First-principles data

DFT-PBEsol run on CdBr3 (cadmium bromide) [No. 5] finished: mean Br-site bond distance (CN = 2) = 2.586 Å
r2SCAN+D3(BJ) run on VBr3 [C2/m] finished: mean Br-site bond distance (CN = 2) = 2.537 Å